Crystal; Symmetry; Case; Method; Remark; Result; experiment
Ga3SnCN3; #6; -; AM05; doubtful: it includes the strain energy of another functional's geometry; E_form -0.18 eV per atom; -
Ca3SnTe4; #121; -; DFT (LDA); -; E_form -1.01 eV per atom; -
zinc-blende ZnS; -; +1% [110] uniaxial strain; GLLB-SC; -; calculated smallest direct gap 3.594 eV; ZnS (sphalerite, F-43m): band gap 3.8 eV (p-type)
Ga2AlAsSe2S; #8; -; DFT-r2SCAN; -; V/N 24.1 Å3/atom; -
Fr2SeS2; #36; -; r2SCAN+D3(BJ)-ATM+SOC; -; V/N 36.4 Å3/atom; -
magnesium aluminium oxide; #63; +1% uniaxial deformation along [001], cell otherwise fixed; MACE-MPA-0 (machine-learned potential); -; "strain energy E_s 1.057 meV/atom; uniaxial normal stress (compression negative) 3.792 GPa"; -
Au2HgSiS3Te; #8; -; DFT-HSE06; -; calculated smallest direct gap 1.154 eV; -
Hf3NbCN3; #47; -; DFT-PBEsol; -; lowest zone-center optical phonon frequency (negative if imaginary) 108.1 1/cm; -
CsAgC2; #123; -; DFT-PBEsol; -; "c33 255.2 GPa; c44 1.17 GPa; Hill-averaged Poisson ratio 0.302"; -
Cd3SeC3; #187; -; DFT-r2SCAN; -; "volumetric mass density 6.454 g cm⁻³; mean nearest-neighbour (NN) spacing 2.057 angstrom; lattice parameter a 3.937 angstrom; c 8.667 angstrom; mean first-shell distance ⟨R⟩ for the Cd site 2.633 angstrom"; -
KTlSi; #187; -; r2SCAN+D4; -; calculated electronic band gap 0.00 eV; -
diyttrium triselenide; #12; -; WC; -; hole effective mass (harmonic mean over directions) 0.418 m_e; -
ordered Hf1.5Zr0.5Sn; #115; under biaxial strain of -1.5% in the (001) plane, other dimensions fixed; PET-OMat-S (machine-learned potential); -; "strain energy E_s 5.824 meV/atom; direction-averaged in-plane stress σ_ip (positive for tension) -2.878 GPa"; -
Ti6HfTa2In3; #65; -; DFT-HSE06; -; calculated electronic band gap 0.00 eV; -
NaIrS2; P-3m1; -; r2SCAN+D3(BJ)-ATM; -; V/N 17.7 Å3/atom; -
NiCu2Sn4; #12; +1% [001] uniaxial strain; PET-OMat-S (machine-learned potential); -; lowest zone-center optical phonon frequency (negative if imaginary) 47.58 1/cm; -
ordered Sc0.25Ga0.25Al0.5N; #25; +3% isotropic strain within the (001) plane; DFT-PBEsol; -; V/N 11.8 Å3/atom; -
Zr2P2O; #12; under biaxial strain of -3% in the (100) plane, other dimensions fixed; PET-MAD-S 1.6 (machine-learned potential); without LO-TO splitting; highest Γ-point phonon frequency 609 1/cm; -
ZrRuC; P-62m; -; LAK; doubtful: it includes the strain energy of another functional's geometry; E_form -0.31 eV per atom; -
ordered Mg0.2Cd0.4Hg0.4Se; #119; -; DFT-HSE06; without LO-TO splitting; highest Γ-point phonon frequency 295 1/cm; -
YScGe2O7; #5; -0.8% isotropic strain within the (001) plane; DFT-HSE06; without LO-TO splitting; highest Γ-point phonon frequency 946 1/cm; -
Ni4ZnAl3; #123; -; DFT-HSE06; -; calculated electronic band gap 0.00 eV; -
ordered LuAl0.5Ga0.5N2; #12; -; PET-MAD-S 1.6 (machine-learned potential); -; "VRH shear modulus G 108.7 GPa; Hill-averaged Young's modulus 277.5 GPa; Hill-averaged Poisson ratio 0.277; polycrystalline longitudinal sound velocity 6.091 km/s; shear sound speed (polycrystalline) 3.385 km/s; Debye temperature from elastic constants 504.7 K"; -
MgBe2Zn2Se5; R3m; -; DFT-r2SCAN; -; V/N 21.2 Å3/atom; -
InGaZnO4; R3m; -2% biaxial strain in the (0001) plane; PET-OMat-S (machine-learned potential); -; V/N 11.9 Å3/atom; -
ZnSbP; #24; -; r2SCAN+SOC; -; V/N 22.6 Å3/atom; -
Ta4GaSi; #97; -; DFT-HSE06; -; calculated electronic band gap 0.00 eV; -
Sc3Y2N5; #71; -; DFT-PBEsol; -; "VRH shear modulus G 143.8 GPa; Hill-averaged Young's modulus 345.1 GPa; Hill-averaged Poisson ratio 0.200; polycrystalline longitudinal sound velocity 8.661 km/s; shear sound speed (polycrystalline) 5.302 km/s; Debye temperature from elastic constants 752.4 K"; -
YRh2GeAs; #107; -; DFT-r2SCAN; -; V/N 17.3 Å3/atom; -
LiSr2AgAs2; P-6m2; -; DFT-PBEsol; -; E_form -0.92 eV per atom; -
Pt2Cu5Ni; I4/mmm; +1% biaxial strain in the (100) plane; DFT-PBEsol; without LO-TO splitting; highest Γ-point phonon frequency 260 1/cm; -
CrNi4; I4/m; -; SevenNet-l3i5 (machine-learned potential); -; V/N 10.9 Å3/atom; -